| crystal | space group | case | method | mean NN distance [Å] | slab thickness between the outermost nuclei [Å] | smallest interatomic separation [Å] |
|---|---|---|---|---|---|---|
| Mg₂CdS₃ | Fdd2 | (010) slab, 12.1 Å film | hybrid DFT (HSE06) | 2.425 | 10.31 | 2.360 |